Simulation summary

Formula & Space group & System & Method & Result \\
\hline
L12 Ni3Si & - & +1.2% isotropic strain within the (111) plane & PET-OMat-S (machine-learned potential) & energy relative to the unstrained cell 4.305 meV/atom; mean in-plane stress, positive in tension 5.207 GPa \\
CoCuSn2 & P-6m2, hexagonal & under uniaxial strain of -3% in the [11-20] direction, other dimensions fixed & PET-MAD-S 1.6 (machine-learned potential) & energy relative to the unstrained cell 6.647 meV/atom; uniaxial stress, positive in tension -4.189 GPa \\
alpha-LiGaO2 & - & under uniaxial strain of -1.5% in the [0001] direction, other dimensions fixed & PW91 & energy relative to the unstrained cell 1.388 meV/atom; uniaxial stress, positive in tension -3.194 GPa \\
Mn2CoAgSb2 & R3m, rhombohedral & uniaxial strain ε = -3% along [11-20] & MACE-MPA-0 (machine-learned potential) & energy relative to the unstrained cell 3.421 meV/atom; uniaxial stress, positive in tension -1.839 GPa \\